Computed values

Q: What does ωB97M-V/SMD//B3LYP-D4 give for the second intermediate in the aqueous cleavage of the Si-Si bond of Si(SiH3)F2-SiH3 (a cluster model of silicon) by NH3 (3 further explicit waters, etchant at 1 mol/L, associative path; at this point: with the bond broken and a new group on the center)?
A: The IAO-derived charge of the silicon center is 1.59 e and the leaving Si atom charge (IAO) is -0.27 e.

Q: What does ωB97M-V/SMD//B3LYP-D4 give for the third transition state in the aqueous cleavage of the Si-As bond of SiH2(OH)-AsH2 (a cluster model of arsenic-doped silicon) by OH⁻ (3 further explicit waters, etchant at 1 mol/L, associative path; at this point: H transfer)?
A: The IAO-derived charge of the silicon center is 1.35 e and the leaving As atom charge (IAO) is -0.39 e.

Task: estimate the ωB97M-V/SMD//B3LYP-D4 result for the fourth transition state in the aqueous cleavage of the Si-Ge bond of Si(GeH3)2F-GeH3 (a cluster model of SiGe) by F⁻ (3 further explicit waters, etchant at 1 mol/L, associative path; at this point: H transfer).
Answer: IAO-derived charge of the silicon center 1.26 e and leaving Ge atom charge (IAO) -0.15 e

Q: What does ωB97M-V/SMD//B3LYP-D4 give for the third transition state in the aqueous cleavage of the Si-Si bond of Si(OH)-Si across the dimer of a nine-atom cage cut from Si(100) and capped with H (a cluster model of silicon) by F⁻ (3 further explicit waters, etchant at 1 mol/L, associative path; at this point: H transfer)?
A: The IAO-derived charge of the silicon center is 1.15 e and the leaving Si atom charge (IAO) is -0.21 e.